Computed values

r2SCAN gives Mg2HgZn2S5 [I-4m2] a magnetic moment per atom of 0.00 μ_B/atom.
r2SCAN predicts that CaIn7 [Fm-3m] has a heat of formation of -0.19 eV atom⁻¹.
G0W0@r2SCAN predicts that AuBe2 [Fd-3m] has an inelastic lifetime τ of 2 eV electrons in the G0W0 approximation of 21.3 fs, an electron inelastic mean free path λ at 2 eV in the G0W0 approximation of 20.6 nm, an electron inelastic mean free path λ at 5 eV in the G0W0 approximation of 4.9 nm, a quasihole lifetime at 2 eV from one-shot GW of 15.4 fs and a G0W0 hole inelastic mean free path at 2 eV of 11.8 nm.
r2SCAN+rVV10 predicts that CsYTe4 [P4/nbm] has a ρ of 5.48 g/cc, an energy above the lowest-energy combination of other phases of -11 meV atom⁻¹ and a cohesive energy of the solid of 3.64 eV atom⁻¹.
r2SCAN gives Hg2GeSiSb4 [I-4] (remark: only rough, in a semimetal) a second-highest principal plasma energy divided by the highest of 0.88.
r2SCAN gives Mg2GaSbN4 [Pc] a ρ of 4.77 g/cc, an energy above the lowest-energy combination of other phases of -15 meV atom⁻¹ and a cohesive energy of the solid of 4.07 eV atom⁻¹.
r2SCAN, quasi-harmonic to first order gives Ti4SnSi3 [P2_1/m] a direction-averaged linear expansion coefficient αL(300 K) computed with the r2SCAN functional of 9.2 ppm/°C, a linear thermal expansivity α averaged from 300 K to 1000 K using the r2SCAN meta-GGA of 10.23 ppm/°C, a r2SCAN-calculated mean Grüneisen constant at 300 K of 1.60 and an αV BT (300 K, r²SCAN) of 3.61 MPa/K.
r2SCAN+rVV10, for the best-conducting or the mean polarisation gives Hf3AlC2 MAX phase [P63/mmc] (remark: above a zero of ε1 at 1.66 eV that is too damped to count) a lowest plasmon energy (best-conducting or mean polarization) of 17.88 eV.
r2SCAN predicts that Ca2ZnGa3 [Cm] has a hyperbolic bandwidth of 0.00 eV, a C*ab of 4, a L* colour parameter of 80, a CIELAB a* of -3, a CIELAB b* of -3 and a lowest of the three principal plasma energies of 3.30 eV.
r2SCAN, with independent particles predicts that Ti5Co6In [P-3m1] has a film extinction coefficient at 365 nm of 3.55 and a film refractive index at 365 nm of 3.18.
r2SCAN gives Hf5BN4 [Cmcm] an average volume per atom of 11.8 Å³/atom.
r2SCAN gives Tb3MgCd2 [Cmmm] a ρel-ph (T = 300 K, lowest-resistivity direction) of 60.24 μΩ-cm.